Simulation summary

Th diffusion along the coherent interface of Ir(111) with Ru(0001) (matched at 1:1 surface cells, rotated by 0°, Ru strained by 0.5% and 0.5%) was studied in DFT-r2SCAN (remark: this method missed its lab check; an idealized interface), where its energy of the substitutional Th above the most stable state of Th there equals 0.00 eV and its energy of the pair of substitutional Th and a vacancy on Ir sites above the most stable state of Th there equals 0.41 eV.